Simulation summary

Formula & Symmetry & System & Functional & Remark & Formation enthalpy [eV] \\
\hline
Ti4P3 & I-43d & neutral P-on-Ti antisite, 28-atom cell, P-rich & r²SCAN & - & 0.9 \\
RuPt2CuAl2 & P-4m2 & neutral Al vacancy (site 2 of 2), 24-atom cell, from the pure elements & GGA-PBEsol & - & 3.5 \\
Pd6CuGa & P4/mmm & neutral Ga-on-Cu antisite, 32-atom cell, from the pure elements & r2SCAN+rVV10 & - & -1.5 \\
rhombohedral Sr3Ni3Ga4 & R3m & O(i)[0], relative to the pure elements, supercell of 30 atoms & GGA-PBEsol & - & -3.5 \\
rhombohedral Hf3Ru4Al & R-3m & V(Ru)[0] (14-fold site), relative to the pure elements, supercell of 32 atoms & GGA-PBEsol & - & 2.5 \\
orthorhombic ScNiNO & Pmmm & V(N)[0], relative to the pure elements, supercell of 32 atoms & vdW-DF2 & doubtful: it includes the strain energy of another functional's geometry & 1.5 \\
Pd13Cu3 & Amm2 & neutral Pd-on-Cu antisite (next to 2 Cu and 10 Pd), 32-atom cell, Pd-rich & PET-OMAD-S (machine-learned potential) & - & 0.0 \\
TaCu2Al & P4mm & neutral Al-on-Ta antisite, 32-atom cell, from the pure elements & PET-MAD-S 1.6 (machine-learned potential) & - & -0.1 \\